Simulation summary

* Co2PBr (11-20) surface (P-6m2), 9.8 Å film: GGA-PBEsol calculated band-gap energy 0.00 eV
* BeAlGaO4 (P21/m): DFT-LDA calculated band-gap energy 3.63 eV